{"formula": "AgAuCl4", "sg": "C2/c", "case": "+1% biaxial strain in the (001) plane", "xc": "PET-OMAD-S+D3(BJ) (machine-learned potential)", "lowest optical-branch frequency at the BZ center (negative for an imaginary mode) [cm^-1]": 29.97}
{"formula": "Ba2Ag3P", "sg": "Pmm2", "xc": "PET-OMat-S (machine-learned potential)", "lowest optical-branch frequency at the BZ center (negative for an imaginary mode) [cm^-1]": 50.04}
{"formula": "Sr2Mn2OSe2F2", "sg": "I4/mmm, no. 139", "xc": "r2SCAN", "lowest optical-branch frequency at the BZ center (negative for an imaginary mode) [cm^-1]": 63.86}
{"formula": "gadolinium oxide", "sg": "C2/m, no. 12", "case": "constrained to the In2O3 lattice", "xc": "r2SCAN", "lowest optical-branch frequency at the BZ center (negative for an imaginary mode) [cm^-1]": 52.30}
{"formula": "TiPt2S2Se4", "sg": "Cm", "case": "on the lattice of ZrPt2S2Se4", "xc": "rVV10", "lowest optical-branch frequency at the BZ center (negative for an imaginary mode) [cm^-1]": -28.11}
{"formula": "CoNiFe", "sg": "Imm2, no. 44", "xc": "MACE-MPA-0 (machine-learned potential)", "lowest optical-branch frequency at the BZ center (negative for an imaginary mode) [cm^-1]": 144.9}
{"formula": "WPt5", "sg": "P-62m, no. 189", "case": "under an applied pressure of 6 GPa", "xc": "EAM (force field)", "lowest optical-branch frequency at the BZ center (negative for an imaginary mode) [cm^-1]": 61.19}
{"formula": "MgTiTeO6", "sg": "P312", "xc": "PBEsol", "lowest optical-branch frequency at the BZ center (negative for an imaginary mode) [cm^-1]": 83.16, "mean high-frequency relative permittivity": 4.633, "mean long-wavelength refractive index": 2.152, "n_e − n_o": -0.417}
{"formula": "BaYF5", "sg": "P4/mmm, no. 123", "xc": "r2SCAN+D3(BJ)", "lowest optical-branch frequency at the BZ center (negative for an imaginary mode) [cm^-1]": 97.15, "mean high-frequency relative permittivity": 2.557, "mean long-wavelength refractive index": 1.599, "n_e − n_o": -0.024}
{"formula": "MoCu", "sg": "Pmma, no. 51", "xc": "PBEsol", "lowest optical-branch frequency at the BZ center (negative for an imaginary mode) [cm^-1]": -79.40}
{"formula": "RbCa2O6At", "sg": "R-3", "case": "on the lattice of RbSr2O6At", "xc": "r2SCAN+D3(BJ)-ATM", "lowest optical-branch frequency at the BZ center (negative for an imaginary mode) [cm^-1]": 56.71, "mean high-frequency relative permittivity": 3.313, "mean long-wavelength refractive index": 1.820}
{"formula": "beta-hafnium nitride bromide", "sg": "R-3m, no. 166", "xc": "r2SCAN+D3(BJ)", "lowest optical-branch frequency at the BZ center (negative for an imaginary mode) [cm^-1]": 83.45}
{"formula": "CdZn3GeO6", "sg": "R3m, no. 160", "xc": "PBEsol", "lowest optical-branch frequency at the BZ center (negative for an imaginary mode) [cm^-1]": 38.90}
{"formula": "Cu2InScO4", "sg": "P2/m, no. 10", "xc": "r2SCAN", "lowest optical-branch frequency at the BZ center (negative for an imaginary mode) [cm^-1]": 45.17, "average κ_L at room temperature [W/mK]": 19.67, "orientation-averaged phonon thermal conductivity at room temperature for isotopically pure material [W/mK]": 20.06}
{"formula": "K2ThGeSeS3", "sg": "Pm, no. 6", "case": "constrained to the K2ThSnSeS3 lattice", "xc": "r2SCAN", "lowest optical-branch frequency at the BZ center (negative for an imaginary mode) [cm^-1]": -109.3, "mean high-frequency relative permittivity": 5.423, "mean long-wavelength refractive index": 2.329}
{"formula": "WHfTiO6", "sg": "P1, no. 1", "xc": "MACE-MPA-0 (machine-learned potential)", "lowest optical-branch frequency at the BZ center (negative for an imaginary mode) [cm^-1]": 14.68}